| Formula | Symmetry | Case | Functional | Remark | Result | measured |
|---|---|---|---|---|---|---|
| Ga₂Na₂SSe₃ | No. 5 | V(Ga)×, 48-atom cell, from the pure elements | r2SCAN | doubtful: it includes the strain energy of another functional's geometry | E_form 4.04 eV | - |
| Hf4ZrC5 | I4/m | (100) surface, 14.6 Å film | r2SCAN | - | mean distance to the closest neighbouring atom 2.238 angstrom; distance between the top and bottom atomic planes of the slab 13.85 angstrom; separation of the closest pair of atoms 2.113 angstrom | - |
| Bi₃Fe₃O₁₂PbTi | No. 1 | Pb(Bi)× (site 2 of 3), 40-atom cell, from the pure elements | PBEsol | not the ground state; doubtful: the cell isn't fully relaxed | E_form 0.23 eV | - |
| AuCa₂Ga | No. 123 | - | HSE06 | - | electronic density of states near the Fermi level (within about 0.4 eV) 0.472 states/eV per atom | - |
| AgPd₂Te₄ | No. 141 | Cl(Te), 1 in 16 | r2SCAN | - | unit-cell parameter a 8.107 angstrom; unit-cell edge length c 11.39 angstrom; average distance from the dopant site to its 4 nearest neighbors 2.791 angstrom; change in average atomic volume -0.749 % | - |
| Pd3Au2In2Sn | R3m | Pt substituting for Pd (next to 4 Au, 4 In and 3 Pd), 8.33% Pt | r2SCAN | doubtful: differences from other cells or methods may come from unequal k-meshes, smearings or other settings | unit-cell edge length c 27.33 angstrom; change in average atomic volume 0.183 % | - |
| Al₃GaInSb₅ | No. 160 | - | MACE-MPA-0 (machine-learned potential) | - | ΔH_f -0.15 eV per atom | - |
| (100)-oriented B₂Ba₂CaS₆ surface | No. 12 | 14.9 Å film | HSE06 | - | calculated bandgap 3.05 eV | - |
| (010)-oriented Cd₅S₂SeTe₂ surface | No. 8 | 8.7 Å film | HISS+SOC | - | E_vac − E_VBM 6.27 eV | - |
| red lead | No. 55 | Na(Pb) (site 1 of 2), 1 in 12 | HSE06 | - | calculated largest E_g near the Fermi energy 1.288 eV; calculated highest occupied to lowest unoccupied eigenvalue gap 0.000 eV | undoped Pb3O4 (P42/mbc): band gap = 2.1 eV (diffuse reflectance spectroscopy) |
| BaO₃Sn₂ | No. 74 | - | r2SCAN | - | CBM effective mass 0.27 m₀ | - |
| AlZn | No. 123 | Mg(Zn), 1 in 16 | r2SCAN | - | substitution energy E_sub 0.02 eV | - |